Simulation summary

A lattice Sb atom given an initial recoil energy in Sb2Te3 (antimony telluride) (tetradymite structure, bonded to 6 Te, 140-atom cell at 0 K, at r2SCAN+rVV10's lattice, kicked about 3° off [0001], 53° from pointing at a bonded neighbour, on a line that passes 2.2 Å from the Te atom 4.8 Å ahead, one trajectory after a recoil of 4.38 eV) was studied in RPBE on r2SCAN geometries (remark: not checked against measurements), where its potential energy over the perfect crystal's (at the trajectory's highest frame) equals 3.34 eV.

A lattice W atom given an initial recoil energy in WS2 (tungsten disulfide) (2H polytype, bonded to 6 S, 150-atom cell at 0 K, at r2SCAN+rVV10's lattice, kicked along [0.69 0.31 -1 -0.51], 31° from pointing at a bonded neighbour, on a line that passes 1.2 Å from the S atom 2.1 Å ahead, one trajectory after a recoil of 17.2 eV) was studied in r2SCAN molecular dynamics, where its potential energy over the perfect crystal's (at 1057.87 fs) equals 11.26 eV.